We ran HSE06 on BeCdSe2 (P-4m2) (on the lattice of BeZnSe2) and found that its calculated VBM–CBM gap is 3.05 eV.
When InTi2C (R3m) is calculated with r²SCAN+SOC, the E_f is -0.80 eV atom⁻¹.
When Sr4Sb2O (I4mm, tetragonal) ((001)-plane biaxial strain: +2.4%) is calculated with TM, the atomic volume is 31.3 Å^3/atom.
We ran MACE-MPA-0 (machine-learned potential) on AuAgCl6 (P312) (remark: without LO-TO splitting) and found that its ω_max(Γ) is 275 1/cm.
When NbTaV (P3m1, trigonal) (constrained to the TiTaNb lattice) is calculated with HSE06, the calculated VBM–CBM gap is 0.00 eV.
When PdHfGe (P-6m2, hexagonal) is calculated with PBEsol, the DOS near EF (about ±0.2 eV) is 0.369 states/eV per atom, the average vF is 5.708 10⁵ m/s, the Voigt–Reuss–Hill shear modulus is 72.25 GPa, the Hill-averaged Young's modulus is 189.3 GPa, the stiffness matrix element C11 is 292.4 GPa and the stiffness matrix element C12 is 143.6 GPa.
We ran PBEsol on GaGdO3 (C2/m, monoclinic) and found that its ω_max(Γ) of the simulation cell is 690.2 1/cm and its maximum local spin moment is 6.829 μB.
When WMoIrRh (Pmmm) is calculated with r2SCAN, the DOS near EF (about ±0.2 eV) is 0.459 states/eV per atom, the average vF is 7.385 10⁵ m/s, the polarization-averaged intraband plasma energy is 7.118 eV and the mean ρ0 × λ over crystal directions is 8.112 10⁻¹⁶ Ω m².
We ran PBEsol on BiIn4Sb3 (I4mm, tetragonal) and found that its calculated VBM–CBM gap is 0.00 eV.
We ran vdW-DF-cx on GaIn3Mg2O8 (R-3m, rhombohedral) (remark: doubtful: it includes the strain energy of another functional's geometry) and found that its E_f is -2.08 eV atom⁻¹.
We ran r2SCAN on Cd2Cs2SPo2 (C2/m, monoclinic) and found that its E_f is -0.92 eV atom⁻¹.
We ran PBEsol on Cs2FrI3Cl6 (C2/m, monoclinic) and found that its atomic volume is 34.8 Å^3/atom.
We ran LDA+SOC on Ga2Tl2Se3Te (R3m, rhombohedral) and found that its E_f is -0.26 eV atom⁻¹.
When Rh2Cd (Fd-3m, cubic) is calculated with LDA, the DOS near EF (about ±0.2 eV) is 1.207 states/eV per atom.
When HfAuZn (P-6m2) is calculated with HSE03, the calculated VBM–CBM gap is 0.00 eV.
We ran M06-SX on MgZn3Se2Te2 (P3m1) and found that its calculated VBM–CBM gap is 1.53 eV.